Computed values

rev-vdW-DF2 run on MoB (I41/amd) finished: energy of a Cmcm polymorph relative to this structure = 0.011 eV per atom